HSE06 predicts that rhombohedral Mo1 Pd4 (space group R3̄m, rhombohedral) has an elastic constant C33 of 340.4 GPa, an elastic constant C44 of 56.42 GPa, a Poisson's ratio (Voigt–Reuss–Hill average) of 0.394, a longitudinal wave speed c_L in a polycrystal of 4.726 km s⁻¹, a transverse elastic wave velocity in the polycrystal of 1.976 km s⁻¹ and a θ_D^el of 270.5 K. OFR2 gives cubic plutonium (space group Fm3̄m, cubic) (remark: not the ground state) a density of states within about 0.2 eV of the Fermi energy of 3.807 states/eV per atom, a mean Fermi velocity ⟨v_F⟩ of 2.479 10⁵ m/s, a spin polarization ratio near the Fermi energy of 63.51 %, a largest local spin magnetic moment μ_spin of 4.014 μB and a total energy with respect to the P21/m structure of 652.4 meV per atom. vdW-DF2 predicts that rhombohedral Ag2 Au1 Ni3 Pd3 Sn6 (space group R3, rhombohedral) (remark: doubtful: it includes the strain energy of another functional's geometry) has a ΔH_f of 0.08 eV per atom. r²SCAN+D3(BJ) predicts that As2SSe2 (space group C2/m) (at 0.5 GPa) has a conduction-band effective mass of 0.16 m₀. HSE06 predicts that tetragonal Al2 As5 Ga1 In2 (space group I4̄m2, tetragonal) has a computed minimum direct energy gap of 1.385 eV. PBEsol predicts that cubic F6 In2 Sn1 (space group Fm3̄m, cubic) has a ΔH_f of -2.09 eV per atom. rVV10 gives triclinic C₈H₂₆Al₂N₄ (space group P1̄, triclinic) (remark: doubtful: the cell isn't fully relaxed) a hole effective mass m_h* harmonically averaged over directions of 3.130 m₀. SevenNet-0 (machine-learned potential) predicts that NiPtSn8 (space group C222) has a Voigt–Reuss–Hill shear modulus of 11.47 GPa, a VRH-averaged elastic modulus E of 32.22 GPa, a Poisson's ratio (Voigt–Reuss–Hill average) of 0.404, a longitudinal wave speed c_L in a polycrystal of 2.928 km s⁻¹, a transverse elastic wave velocity in the polycrystal of 1.174 km s⁻¹ and a θ_D^el of 137.2 K. PET-MAD-S 1.6 (machine-learned potential) predicts that tetragonal Bi1 Li3 S4 (space group I4/mmm, tetragonal) has a B_0 of 46 GPa. r²SCAN+D3(BJ) gives trigonal Hf1 S4 Se6 Sn4 (space group P3m1, trigonal) (-1% biaxial strain in the (0001) plane) a cell volume per atom of 24.4 Å^3/atom. rVV10 predicts that monoclinic Ir1 Se4 Sn1 (space group P2/m, monoclinic) has a θ_D^el of 222.0 K. r2SCAN predicts that monoclinic Ag5 Se1 Te2 (space group C2/c, monoclinic) (-1.2% biaxial strain in the (001) plane) has an energy difference ΔE with respect to the unstrained lattice of 1.599 meV per atom and a ⟨σ_∥⟩ (tension positive) of -0.795 GPa. PBEsol predicts that CaMg5Se6 (space group C2/m) (-0.8% biaxial strain in the (100) plane) has a conduction-band effective mass of 0.34 m₀. PBEsol gives Ag4In (space group R-3m) a B_0 of 98 GPa. HSEsol predicts that tetragonal Co2 Ru3 (space group I4/mmm, tetragonal) (+1.2% uniaxial strain along [001]) has a density of states within about 0.2 eV of the Fermi energy of 0.629 states/eV per atom, a spin polarization ratio near the Fermi energy of -12.08 % and a largest local spin magnetic moment μ_spin of 2.149 μB. HSE06 predicts that ZnAl4As4Te (space group R3m) has a cell volume per atom of 24.0 Å^3/atom. rVV10 predicts that cubic cobalt(II) oxide (space group F4̄3m, cubic) (spins tetrahedral) has a magnetic moment per atom of 0.00 μ_B/atom. r2SCAN predicts that tetragonal Mn1 Ni4 Pt3 (space group P4/mmm, tetragonal) (+0.5% biaxial strain in the (001) plane) (remark: not the ground state; doubtful) has an orbital magnetic moment μ_L of the most magnetic species of 0.010 μB, an energy difference ΔE with respect to the unstrained lattice of 0.329 meV per atom and a ⟨σ_∥⟩ (tension positive) of 0.920 GPa. r²SCAN+D3(BJ) predicts that C6H12Se2 (space group P-1) (at 1 GPa) has a cell volume per atom of 9.5 Å^3/atom. HSE06 predicts that orthorhombic Nb2 Ni1 V1 (space group Ama2, orthorhombic) (-0.8% uniaxial strain along [010]) has a computed band gap E_g of 0.00 eV. RPA@r²SCAN predicts that MgNi2Al (space group P63/mmc) has a total energy with respect to the P4/mmm structure of 100.0 meV per atom. PBEsol gives La2Ni4GaSi3 (space group P-4m2) a cell volume per atom of 16.0 Å^3/atom. HLE17 gives tetragonal ytterbium tantalate (space group I4₁/amd, tetragonal) (remark: 4f levels left out) a hole effective mass m_h* harmonically averaged over directions of 4.794 m₀. HSE06@PBE gives a sheet of AlSe a computed minimum direct energy gap of 3.409 eV.